Formula; Symmetry; System; Method; Remark; O–Ga bond-stretching force constant k (2 closest Ga among the neighbours of O and of its original site) [eV/Å²]; k_stretch(O–Ga) for the 3rd closest Ga to O among those adjacent to it or to its initial site [eV/Å²]; k_stretch(O–Ga) for the 4th closest Ga to O among those adjacent to it or to its initial site [eV/Å²]
zinc-blende GaAs; F-43m; O-on-As substitution (O_As), net charge -1, off-centre O in the optimised geometry; PBEsol; "from a small supercell, whose images affect the defect strongly; rough, as an atom is too loosely held to be harmonic"; 6.6; 3.8; 0.2